Relaxed structures from a DFT study of the As vacancy at the Ga core of the perfect 60° dislocation in GaAs (F-43m)

They can include metastable forms and reference structures, such as a clean host or a free molecule. Learned potentials proposed many of the starting structures, and made any amorphous part.

The defect in the dipole's cell (As287Ga288, charge -1), relaxed in r2SCAN:
575
Lattice="18.9511 -19.7375 -0.8986 22.6495 19.7375 0.508 0 0 16.0337" pbc="T T T"
As 24.798 -0.412 -0.186
Ga 27.019 0.509 -0.182
As 23.028 -3.694 0.021
Ga 18.331 -2.89 0.005
Ga 25.329 -2.823 0.027
Ga 23.19 -6.151 0.148
As 16.094 -3.773 0.092
As 20.653 -16.861 0.212
Ga 23.032 -16.022 0.21
As 23.196 -13.551 0.239
As 25.614 -10.253 0.235
Ga 20.934 -9.445 0.227
As 20.884 -6.985 0.169
As 27.966 -6.876 0.209
Ga 16.253 -6.218 0.228
As 30.352 -3.377 0.187
Ga 16.131 -16.037 0.27
As 16.281 -13.583 0.328
Ga 18.585 -12.741 0.269
Ga 25.558 -12.75 0.257
As 18.63 -10.285 0.27
Ga 27.957 -9.405 0.277
Ga 30.302 -5.945 0.282
Ga 14.031 -9.534 0.387
As 13.996 -7.101 0.392
Ga 11.644 -3.037 0.417
As 11.137 -0.661 0.39
As 11.745 -10.383 0.51
Ga 32.866 -2.752 0.498
Ga 9.471 -6.395 0.622
As 7.162 -7.085 0.725
As 9.47 -4.008 0.746
As 40.427 -0.437 0.667
As 33.486 -0.315 0.686
Ga 35.929 0.456 0.695
As 36.465 2.877 0.835
Ga 5.172 -2.872 0.878
Ga 31.95 3.597 0.978
Ga 34.347 6.922 0.96
As 5.709 -0.451 1.076
Ga 8.135 0.322 1.072
Ga 1.201 0.439 1.051
Ga 29.8 2.437 1.09
As 8.822 2.74 1.143
As 32.054 6.093 1.059
Ga 27.593 6.993 1.23
As 27.532 9.431 1.247
Ga 29.813 10.239 1.161
Ga 11.354 3.452 1.272
As 11.313 6.009 1.255
Ga 13.648 6.931 1.332
As 13.655 9.457 1.28
Ga 25.338 13.569 1.34
Ga 25.438 3.745 1.42
As 18.398 6.151 1.412
As 25.308 6.187 1.353
Ga 20.707 6.978 1.407
As 20.667 9.441 1.379
Ga 16.002 10.276 1.353
Ga 22.974 10.275 1.353
As 23.028 12.732 1.382
As 16.066 12.764 1.357
Ga 18.427 13.557 1.4
As 25.506 16.025 1.421
As 16.242 2.832 1.469
As 23.195 2.867 1.509
Ga 18.545 3.683 1.498
As 18.623 16.022 1.461
Ga 20.998 16.862 1.469
As 14.441 -0.553 1.555
As 28.613 0.12 1.741
Ga 16.67 0.381 1.677
As 21.352 -0.435 1.77
Ga 23.605 0.432 1.766
As 19.523 -3.715 2.031
Ga 21.799 -2.872 1.992
As 26.692 -3.495 2.061
Ga 14.929 -2.942 2.077
Ga 29.048 -2.462 2.081
Ga 19.55 -16.018 2.225
Ga 22.053 -12.716 2.245
As 22.115 -10.244 2.232
Ga 24.448 -9.404 2.229
As 17.422 -7.016 2.231
As 24.433 -6.913 2.165
Ga 19.7 -6.168 2.162
Ga 26.768 -6.018 2.186
As 17.213 -16.88 2.261
As 19.723 -13.557 2.265
Ga 15.183 -12.728 2.343
As 29.12 -10.299 2.297
Ga 17.483 -9.46 2.277
As 31.478 -6.863 2.311
As 15.199 -10.298 2.376
Ga 12.862 -6.291 2.411
As 12.748 -3.875 2.399
Ga 10.622 -9.565 2.53
Ga 33.859 -6.115 2.456
As 34.018 -3.631 2.509
As 10.608 -7.16 2.595
Ga 36.453 -2.863 2.573
As 36.974 -0.431 2.694
Ga 39.361 0.425 2.683
Ga 6.077 -6.232 2.751
Ga 8.461 -3.111 2.792
Ga 33.037 0.801 2.771
As 6.16 -3.796 2.855
Ga 35.505 3.808 2.875
As 35.541 6.219 2.943
As 2.274 -0.422 3.048
As 33.196 3.159 3.004
Ga 28.775 3.707 2.953
Ga 30.967 7.024 3.044
As 9.048 -0.74 3.098
Ga 4.652 0.43 3.078
As 5.209 2.861 3.11
Ga 7.655 3.623 3.141
As 30.959 9.442 3.131
As 7.762 6.12 3.165
As 28.718 6.159 3.198
Ga 10.139 6.904 3.238
As 12.661 2.702 3.315
As 24.111 9.45 3.348
Ga 12.488 10.339 3.263
Ga 26.406 10.267 3.263
As 26.431 12.711 3.323
Ga 13.143 0.228 3.437
Ga 14.98 3.636 3.43
As 14.873 6.126 3.36
As 21.876 6.161 3.417
Ga 17.202 6.966 3.403
Ga 24.16 7 3.361
As 17.177 9.445 3.365
Ga 19.509 10.261 3.383
As 19.573 12.727 3.401
Ga 21.903 13.56 3.396
Ga 24.437 16.879 3.441
As 19.754 2.859 3.529
As 26.542 2.968 3.467
Ga 22.03 3.704 3.496
As 22.099 16.019 3.462
Ga 27.123 0.588 3.649
As 17.893 -0.447 3.732
Ga 20.152 0.413 3.729
As 24.893 -0.388 3.774
As 23.039 -3.682 4.022
Ga 18.337 -2.881 4.013
Ga 25.345 -2.816 4.02
Ga 23.195 -6.144 4.15
As 16.101 -3.759 4.1
As 20.656 -16.863 4.221
Ga 23.034 -16.024 4.218
As 23.197 -13.553 4.248
As 25.615 -10.255 4.242
Ga 20.935 -9.44 4.232
As 20.888 -6.979 4.172
As 27.968 -6.878 4.214
Ga 16.266 -6.2 4.235
As 30.343 -3.375 4.187
Ga 16.144 -16.035 4.283
As 16.28 -13.581 4.334
Ga 25.559 -12.751 4.263
Ga 18.585 -12.738 4.275
As 18.63 -10.281 4.275
Ga 27.958 -9.407 4.278
Ga 30.304 -5.944 4.277
Ga 14.063 -9.492 4.397
As 14.011 -7.069 4.4
Ga 11.645 -3.036 4.424
As 11.137 -0.66 4.399
As 11.78 -10.304 4.518
Ga 32.852 -2.766 4.506
Ga 9.473 -6.394 4.625
As 7.164 -7.085 4.726
As 40.433 -0.44 4.675
Ga 35.935 0.451 4.72
As 9.472 -4.008 4.752
As 33.478 -0.348 4.799
Ga 5.173 -2.871 4.885
As 36.483 2.868 4.856
Ga 34.432 7.026 4.973
As 5.709 -0.451 5.084
Ga 8.135 0.323 5.079
Ga 1.206 0.437 5.06
As 29.862 3.087 5.083
Ga 32.092 3.951 5.055
As 32.121 6.341 5.054
As 8.821 2.741 5.15
Ga 27.579 7.011 5.202
As 27.529 9.445 5.248
Ga 29.816 10.238 5.155
Ga 11.353 3.453 5.279
As 11.312 6.01 5.263
Ga 13.648 6.932 5.34
As 13.655 9.457 5.288
Ga 25.338 13.57 5.343
Ga 25.407 3.757 5.449
As 18.399 6.154 5.421
As 25.303 6.197 5.37
Ga 20.708 6.98 5.416
As 20.668 9.443 5.388
Ga 16.002 10.275 5.361
Ga 22.975 10.276 5.359
As 23.029 12.733 5.389
As 16.065 12.764 5.367
Ga 18.427 13.555 5.408
As 25.507 16.026 5.428
As 16.243 2.836 5.478
As 23.181 2.866 5.528
Ga 18.546 3.687 5.506
As 18.625 16.02 5.468
Ga 21 16.86 5.477
As 14.443 -0.547 5.564
Ga 16.671 0.386 5.687
Ga 23.655 0.437 5.735
As 21.388 -0.43 5.762
As 28.268 -0.331 5.788
As 19.529 -3.71 6.037
Ga 21.807 -2.869 5.997
As 26.618 -3.63 6.073
Ga 14.932 -2.934 6.086
Ga 28.962 -2.721 6.138
Ga 30.248 0.944 6.111
Ga 19.552 -16.023 6.234
As 22.099 -10.261 6.239
Ga 24.429 -9.436 6.236
As 17.427 -7.013 6.238
As 24.397 -6.96 6.172
Ga 19.706 -6.165 6.169
Ga 26.722 -6.106 6.198
As 17.219 -16.885 6.271
As 19.717 -13.563 6.272
Ga 22.046 -12.728 6.252
As 29.117 -10.299 6.303
Ga 17.487 -9.459 6.286
As 31.474 -6.862 6.317
Ga 15.184 -12.732 6.355
As 15.203 -10.298 6.384
Ga 12.87 -6.275 6.423
As 12.751 -3.862 6.41
Ga 10.637 -9.536 6.547
Ga 33.856 -6.119 6.468
As 34.015 -3.637 6.518
As 10.614 -7.136 6.607
Ga 36.45 -2.872 6.579
As 36.978 -0.442 6.706
Ga 39.361 0.421 6.687
Ga 6.08 -6.232 6.756
Ga 8.463 -3.11 6.799
Ga 32.538 0.749 6.841
As 6.162 -3.796 6.862
Ga 35.469 3.79 6.873
As 33.18 3.088 6.998
As 35.543 6.209 6.953
As 9.048 -0.738 7.105
As 2.274 -0.426 7.059
Ga 4.653 0.427 7.088
As 5.21 2.859 7.119
Ga 7.655 3.621 7.149
Ga 28.762 3.889 7.113
Ga 30.992 7.097 7.086
As 30.964 9.5 7.15
As 7.761 6.118 7.173
As 28.713 6.295 7.22
Ga 10.138 6.903 7.245
As 12.66 2.705 7.322
Ga 12.486 10.34 7.269
Ga 26.403 10.279 7.269
As 26.431 12.719 7.329
Ga 13.143 0.231 7.445
As 26.59 2.921 7.437
Ga 14.978 3.638 7.437
As 14.872 6.127 7.368
As 21.876 6.161 7.426
Ga 17.202 6.968 7.411
Ga 24.157 7.011 7.374
As 17.178 9.446 7.374
As 24.11 9.457 7.359
Ga 19.51 10.263 7.392
As 19.574 12.729 7.41
Ga 21.905 13.56 7.404
As 19.748 2.859 7.539
Ga 22.021 3.703 7.513
As 22.1 16.019 7.471
Ga 24.439 16.874 7.451
As 17.907 -0.444 7.735
Ga 20.173 0.414 7.727
As 24.826 -0.42 7.806
Ga 27.05 0.508 7.756
As 23.023 -3.698 8.034
Ga 18.341 -2.879 8.02
Ga 25.33 -2.853 8.036
As 16.105 -3.756 8.107
As 20.657 -16.866 8.23
Ga 23.033 -16.027 8.227
Ga 20.931 -9.448 8.242
As 20.879 -6.987 8.183
As 27.96 -6.902 8.227
Ga 16.271 -6.197 8.243
Ga 23.186 -6.16 8.162
As 30.338 -3.414 8.216
Ga 16.133 -16.039 8.284
As 16.281 -13.585 8.344
As 23.193 -13.557 8.256
Ga 25.556 -12.758 8.272
Ga 18.584 -12.742 8.284
As 18.628 -10.285 8.286
As 25.61 -10.265 8.251
Ga 27.955 -9.422 8.291
Ga 30.302 -5.968 8.295
Ga 14.069 -9.488 8.405
As 14.015 -7.065 8.408
Ga 11.646 -3.029 8.436
As 11.136 -0.653 8.407
As 11.787 -10.298 8.528
Ga 32.876 -2.736 8.516
Ga 9.475 -6.383 8.639
As 7.164 -7.066 8.742
As 40.425 -0.44 8.687
Ga 35.912 0.442 8.718
As 9.472 -3.999 8.764
As 33.511 -0.321 8.764
As 36.474 2.863 8.849
Ga 5.175 -2.877 8.896
Ga 32.13 3.963 9.027
Ga 34.441 7.033 8.98
As 5.71 -0.455 9.094
Ga 8.135 0.32 9.089
Ga 1.201 0.435 9.068
As 29.894 3.101 9.104
As 32.129 6.352 9.072
As 8.821 2.739 9.16
Ga 27.561 7.065 9.245
Ga 29.816 10.262 9.179
Ga 11.352 3.453 9.288
As 11.311 6.01 9.271
Ga 13.646 6.932 9.348
As 13.653 9.457 9.296
As 27.522 9.483 9.267
Ga 25.441 3.739 9.438
As 18.398 6.153 9.43
As 25.308 6.186 9.371
Ga 20.707 6.981 9.425
As 20.669 9.444 9.397
Ga 16.001 10.274 9.37
Ga 22.976 10.28 9.371
As 23.03 12.735 9.4
As 16.065 12.761 9.376
Ga 18.426 13.555 9.417
Ga 25.343 13.561 9.36
As 25.509 16.019 9.439
As 16.237 2.834 9.485
As 23.2 2.864 9.526
Ga 18.537 3.685 9.514
As 18.622 16.019 9.479
Ga 20.997 16.86 9.485
As 14.446 -0.548 9.569
Ga 16.676 0.385 9.691
As 21.37 -0.434 9.781
As 28.268 -0.326 9.843
Ga 23.63 0.429 9.774
As 19.525 -3.714 10.047
Ga 21.801 -2.874 10.011
As 26.61 -3.634 10.089
Ga 14.934 -2.935 10.094
Ga 19.547 -16.025 10.24
As 22.097 -10.264 10.249
Ga 24.426 -9.441 10.245
As 17.425 -7.015 10.248
As 24.393 -6.965 10.183
Ga 19.702 -6.168 10.18
Ga 26.719 -6.113 10.207
Ga 28.954 -2.731 10.15
Ga 30.257 0.945 10.151
As 17.213 -16.888 10.274
As 19.714 -13.565 10.282
Ga 22.043 -12.731 10.261
As 29.117 -10.305 10.316
Ga 17.486 -9.461 10.296
As 31.473 -6.87 10.333
Ga 15.183 -12.734 10.363
As 15.203 -10.3 10.394
Ga 12.871 -6.276 10.431
As 12.752 -3.862 10.418
Ga 33.854 -6.117 10.475
As 34.015 -3.636 10.527
Ga 10.638 -9.536 10.558
As 10.615 -7.136 10.616
Ga 36.449 -2.863 10.589
As 36.965 -0.434 10.714
Ga 39.348 0.419 10.7
Ga 6.079 -6.236 10.778
Ga 8.461 -3.111 10.813
Ga 32.566 0.735 10.8
As 6.16 -3.799 10.877
Ga 35.472 3.784 10.871
As 33.188 3.083 10.984
As 35.545 6.205 10.96
As 9.047 -0.74 11.117
As 2.272 -0.425 11.067
Ga 4.651 0.427 11.096
As 5.208 2.858 11.128
Ga 28.748 3.909 11.11
Ga 30.996 7.098 11.107
Ga 7.654 3.62 11.159
As 7.761 6.115 11.183
As 28.714 6.307 11.231
As 30.966 9.5 11.163
As 12.658 2.703 11.332
Ga 10.138 6.9 11.256
Ga 12.486 10.335 11.281
Ga 26.407 10.265 11.308
As 26.586 2.926 11.449
Ga 14.977 3.636 11.447
As 14.871 6.127 11.377
As 21.877 6.159 11.432
Ga 17.201 6.967 11.42
Ga 24.16 7.004 11.381
As 17.177 9.445 11.383
As 24.111 9.452 11.367
Ga 19.508 10.262 11.401
As 19.573 12.729 11.419
As 26.433 12.709 11.352
Ga 21.903 13.561 11.414
Ga 13.144 0.228 11.452
As 19.746 2.857 11.539
Ga 22.019 3.701 11.509
As 22.099 16.02 11.48
Ga 24.438 16.876 11.458
As 17.896 -0.448 11.745
Ga 20.157 0.411 11.742
As 24.839 -0.409 11.829
Ga 27.071 0.522 11.822
As 23.023 -3.695 12.046
Ga 18.337 -2.883 12.031
As 16.102 -3.761 12.117
Ga 25.329 -2.843 12.053
As 20.651 -16.864 12.238
Ga 23.03 -16.027 12.236
As 20.879 -6.987 12.193
As 27.959 -6.899 12.237
Ga 23.185 -6.157 12.172
As 30.333 -3.407 12.226
Ga 16.132 -16.042 12.288
As 23.194 -13.557 12.265
Ga 25.556 -12.758 12.281
Ga 18.579 -12.743 12.294
As 18.626 -10.287 12.296
As 25.61 -10.265 12.26
Ga 20.93 -9.448 12.252
Ga 27.954 -9.42 12.301
Ga 16.267 -6.202 12.253
Ga 30.297 -5.961 12.306
As 16.275 -13.587 12.355
Ga 14.064 -9.494 12.413
As 14.012 -7.071 12.418
Ga 11.644 -3.036 12.444
As 11.138 -0.659 12.416
As 11.783 -10.308 12.538
Ga 32.865 -2.73 12.517
Ga 9.472 -6.395 12.651
As 40.427 -0.438 12.694
Ga 35.883 0.438 12.726
As 7.164 -7.09 12.758
As 9.471 -4.008 12.774
As 33.47 -0.318 12.767
Ga 5.172 -2.872 12.905
As 36.477 2.854 12.85
As 29.908 3.043 13.021
Ga 32.118 3.94 13.012
Ga 34.434 7.021 12.985
As 5.709 -0.452 13.103
Ga 8.135 0.321 13.099
Ga 1.2 0.436 13.077
As 32.127 6.331 13.084
As 8.82 2.74 13.17
Ga 29.817 10.232 13.204
Ga 11.352 3.452 13.298
As 11.311 6.009 13.282
Ga 27.587 6.987 13.301
As 27.533 9.428 13.298
As 13.653 9.457 13.308
Ga 25.409 3.75 13.437
As 18.398 6.151 13.437
As 25.302 6.188 13.381
Ga 13.647 6.932 13.358
Ga 20.707 6.978 13.433
As 20.667 9.441 13.405
Ga 16.001 10.276 13.379
Ga 22.974 10.275 13.38
As 23.028 12.733 13.408
As 16.064 12.764 13.384
Ga 18.426 13.558 13.426
Ga 25.338 13.568 13.369
As 25.506 16.025 13.448
As 16.24 2.831 13.494
As 23.177 2.86 13.524
Ga 18.543 3.683 13.522
As 18.623 16.022 13.486
Ga 20.997 16.861 13.494
As 14.441 -0.554 13.579
Ga 16.669 0.38 13.702
As 21.362 -0.436 13.79
Ga 23.621 0.429 13.784
As 28.285 -0.265 13.905
Ga 21.799 -2.874 14.022
As 19.523 -3.717 14.057
As 26.622 -3.608 14.099
Ga 14.928 -2.943 14.104
As 24.399 -6.955 14.192
Ga 19.701 -6.17 14.191
Ga 26.724 -6.089 14.213
Ga 28.962 -2.668 14.152
As 17.207 -16.883 14.285
Ga 19.544 -16.023 14.25
As 19.716 -13.563 14.29
Ga 22.045 -12.727 14.269
As 22.101 -10.26 14.258
As 29.118 -10.298 14.326
Ga 17.482 -9.464 14.307
Ga 24.43 -9.433 14.253
As 17.422 -7.019 14.258
As 31.476 -6.859 14.342
Ga 15.174 -12.736 14.375
As 15.197 -10.305 14.403
Ga 12.862 -6.291 14.441
As 12.747 -3.875 14.427
Ga 33.857 -6.11 14.483
As 34.017 -3.626 14.529
Ga 10.622 -9.566 14.569
As 10.607 -7.161 14.627
Ga 36.451 -2.863 14.598
Ga 30.137 1.143 14.573
As 36.968 -0.432 14.712
Ga 39.353 0.423 14.706
Ga 6.077 -6.233 14.782
Ga 8.461 -3.112 14.819
Ga 32.523 0.77 14.771
As 6.16 -3.797 14.883
Ga 35.48 3.786 14.864
As 33.206 3.076 14.968
As 35.535 6.2 14.971
As 9.047 -0.741 15.124
As 2.272 -0.423 15.075
Ga 4.651 0.43 15.105
As 5.208 2.861 15.136
Ga 28.789 3.66 15.141
Ga 30.986 7.017 15.14
Ga 7.654 3.623 15.168
As 7.761 6.12 15.192
As 30.959 9.435 15.183
As 12.661 2.701 15.34
As 28.742 6.125 15.268
Ga 10.139 6.904 15.265
Ga 12.486 10.342 15.291
Ga 26.404 10.27 15.305
As 26.526 2.907 15.428
As 14.872 6.125 15.385
As 21.874 6.157 15.441
Ga 17.202 6.966 15.428
Ga 24.156 7.001 15.393
As 17.177 9.445 15.391
As 24.11 9.451 15.374
Ga 19.508 10.262 15.409
As 19.572 12.728 15.427
As 26.43 12.712 15.355
Ga 21.903 13.56 15.422
Ga 13.143 0.227 15.462
Ga 14.98 3.635 15.455
Ga 22.025 3.699 15.523
As 22.098 16.019 15.488
Ga 24.436 16.879 15.468
As 19.749 2.855 15.552
As 17.892 -0.453 15.755
Ga 20.153 0.408 15.751
